Simulation summary

rev-vdW-DF2 run on atomic carbon adsorbed on molybdenum (321) with CO preadsorbed at 9.0 per nm², simulation cell of 1.11 nm² in the surface plane (remark: the surface itself rearranges; the layer has a lower arrangement that the search missed; the search may have missed a lower arrangement of the layer) finished: shortest bond from adsorbate C to surface Mo = 2.01 Å